crystal	symmetry	system	theory	remark	E_vac − EF [eV]
Y₄Zn₃Al(101̄0) surface	R3̄m	film thickness 5.8 Å	LDA	-	2.78
IrPt₂	-	(10-10) film, parent-cubic {211} orientation, thickness of about 12 Å, with replacement of the outermost platinum by silver	HSE06	-	4.63
Ti₄GaGeN₂(112̄0) surface	P6̄m2	film thickness 6.0 Å	HSE06	-	3.44
PoSe₃(0 0 1) surface	Im3̄m	film thickness 11.7 Å	PBEsol	-	4.86
TiNbGe(0 0 1) surface	I4/mmm	film thickness 14.2 Å	r²SCAN	-	3.59
TiWNi₂Si₂(1 0 0) surface	P2₁/m	film thickness 12.1 Å	OFR2	-	2.93
Ru2BiO6	P-31m	(11-20) surface, 7.8 Å film	PBEsol	-	5.29
IrPt₄Pd₃(1 0 0) surface	I4/mmm	film thickness 9.7 Å	HSE06	-	5.47
CrRu₃(0 0 1) surface	Pmmn	film thickness 13.8 Å	r²SCAN	-	4.67
Co₂PtSi₂(1 0 0) surface	P4/mbm	film thickness 13.2 Å	r²SCAN	doubtful: a missing or small moment may come from starting with too little spin, or none	4.86
Pd₄Ag(101̄1) surface	R3̄m	film thickness 9.5 Å	BEEF-vdW	-	5.08
Fe₂Pt₂Ni₅	-	(100) film, about 12 Å thick, orientation given in the ordered crystal's axes, with cobalt in place of the outermost nickel	HSE06	-	4.41